Crystal & System & Functional & Remark & ΔE at s = 0.24 Å [meV per 10-atom cell] & ΔE at s = 0.49 Å [meV per 10-atom cell] & ΔE at s = 0.75 Å [meV per 10-atom cell] & ΔE at s = 1.07 Å [meV per 10-atom cell] & ΔE at s = 1.34 Å [meV per 10-atom cell] & ΔE at s = 1.59 Å [meV per 10-atom cell] \\
\hline
1L CuInP$_2$Se$_6$ (CuInP$_2$S$_6$ prototype) & at +2% biaxial strain, uniform polarization reversal at fixed lattice, starting with the dipole pointing up, s is the path length over all atoms & r2SCAN+rVV10 & not checked against measurements & 19.1 & 61.4 & 107.4 & 143.2 & 151.3 & 151.1 \\